| crystal | system | functional | remark | result |
|---|---|---|---|---|
| CHOH adsorbed on Ru(0001) precovered with 1.3 dmbd per nm² | 1.59 nm² cell, dmbd: 2,3-dimethylbutadiene | optB88-vdW//rev-vdW-DF2 | the same calculation in rev-vdW-DF2 missed its lab check on clean surfaces; an adsorbed state may be short-lived | formation energy relative to CH₄(g), H₂O(g) and H₂(g) 1.23 eV |
| O_i near the a-Al₂O₃/a-In₃GaZn₂O₈ interface | 1.5 Å into a-Al₂O₃ from interface 2, q = +2: 2 O neighbors, q = -2: 2 Al + 1 Ga neighbors, E_F = E_VBM(a-In₃GaZn₂O₈), O₂ molecule reference | HSE | one site in one model; not checked against measurements | ΔE_f, charge state 0 0.99 eV |